Simulation summary

formula  symmetry  case  method  remark  substitution energy E_sub [eV]
GeS2  P42/nmc  W substituting for Ge, 1 in 8  PET-OMat-S+D3(BJ) (machine-learned potential)  -  0.67
Mn₂Ge  P6₃/mmc  gallium-for-germanium substitution, 1 out of 12  PBEsol  -  0.15
AgH₃NBr  P2₁/m  lead-for-silver substitution, 1 out of 8  revTPSS  doubtful: it includes the strain energy of another functional's geometry  0.28
Ni₂CuZn₅  I4/mmm  palladium-for-copper substitution, 1 out of 4  r2SCAN-L  doubtful: it includes the strain energy of another functional's geometry  -0.67
ZnGaNO  Pca2₁  selenium-for-nitrogen substitution, 1 out of 8  HSE06  doubtful: the k-mesh, or the interpolation on it, may be too coarse  2.32
Hf₃Fe₈Sn  Cm  manganese-for-iron substitution (site 2 of 4), 1 out of 24  r2SCAN  doubtful: it includes the strain energy of another functional's geometry  0.27
Mg₈Ga  I4/mmm  silicon-for-gallium substitution, 1 out of 8  r2SCAN  -  0.47
In₂GaAs₂Sb  I4̄m2  hafnium-for-indium substitution, 1 out of 10  r2SCAN  -  0.78
Ge₂Si₃  I4₁  boron-for-silicon substitution (next to 1 Ge and 3 Si), 1 out of 24  PBEsol  -  0.66
Ni₆GeTe₂  I4mm  phosphorus-for-tellurium substitution (8-fold site), 1 out of 8  r2SCAN  -  -1.16
Ni₃Zn₄  P6₃/m  gold-for-zinc substitution (next to 9 Ni and 3 Zn), 1 out of 16  SG4  -  0.49
tetradymite Bi₂Te₂S  -  bromine-for-tellurium substitution, 1 out of 14  r2SCAN+D4  -  -0.23
VWN₂  P3m1  nickel-for-vanadium substitution (site 3 of 3), 1 out of 12  PBEsol  -  3.41
BaB₂PbO₆  R3̄  nitrogen-for-oxygen substitution, 1 out of 24  HSE06  -  4.75
Ti₄Fe₃Ni  Pmmm  tantalum-for-titanium substitution (next to 8 Fe), 1 out of 16  vdW-DF3-opt2  doubtful: it includes the strain energy of another functional's geometry  0.55
La₂Pd₃AgP₄  C222  platinum-for-palladium substitution (4-fold site), 1 out of 9  PBEsol  -  0.11